## amorphous SiO2 with 4.1 OH per nm², reaction [C6H4N3]* + HfCp(NMe2)3 → NMe2* + [C6H4N3]Hf(C5H5)(NMe2)2 (HfCp(NMe2)3 = (cyclopentadienyl)tris(dimethylamido)hafnium) at a full inhibitor layer of benzotriazole (bound by benzotriazole + OH* → C6H4N3* + H2O; 2.1 per nm²), 1.45 nm² cell, gas at 10 Pa
transition-state theory on optB88-vdW//r2SCAN+rVV10 results
remark: not checked against measurements; an unconfirmed saddle; one patch of a glass that a learned potential made; the slab has a lower form; with estimated vibrations
log10 of the rate constant of the reaction from the adsorbed state in s⁻¹ (250 °C): -2.3